First-principles data

Within r²SCAN, BaCoF₄ (Cmc2₁, No. 36) is found to have a modulus of rigidity (G) of 26 GPa and a modulus of elasticity in tension of 67 GPa.

AcFe₂H₆ (P6/mmm, No. 191) was studied in the RPA on the volume (on r²SCAN's orbitals), where its V_RPA equals 9.27 Å³/atom.

SrMg₂As₂ (P3̄m1, No. 164) was studied in r²SCAN, where its atomic volume equals 25.0 Å³/atom.

AlSbO₄ (Cmmm, No. 65) was studied in r²SCAN, where its heat of formation equals -2.31 eV/atom.

MnPd₃Cu₄ (R3̄m, No. 166) was studied in r²SCAN, where its density ρ equals 9.82 g/cm3, its formation energy ΔE_cp relative to the most competing phases equals 62 meV per atom, its cohesive energy of the solid equals 4.06 eV/atom and its density of states at the Fermi level equals 0.25 per eV per atom.

HoTiSi (P4/nmm, No. 129) was studied in r²SCAN, where its heat of formation equals -0.74 eV/atom.

Measurements on CuAlS2 (I-42d) find a band gap of 3.49 eV (chalcopyrite). Within HSE06, chalcopyrite CuAlS₂ is found to have a calculated energy gap of 3.14 eV.

Within r²SCAN+rVV10, MgHg₂Se₃ (Imm2, No. 44) is found to have a bulk modulus of 52 GPa.